DFT results

Compound	Symmetry	Case	Method	Result
Cr2Ge2TiZr	#189	double counting: fixed, bands: pbesol, kelvin: 600	PBEsol+DMFT at 600 K with a fixed double counting, paramagnetic	PM-state E_gap (DMFT) 0.0 eV; m*/m_band (DMFT) 3.34; Sommerfeld coefficient γ per formula unit from DMFT 92.5 mJ/(mol K²); long-lived local magnetic moment (DMFT) 1.98 μB; equal-time local moment from DMFT 2.79 μB
Cs2F6LiY	#225	-	HSE06	theoretical bandgap energy 9.65 eV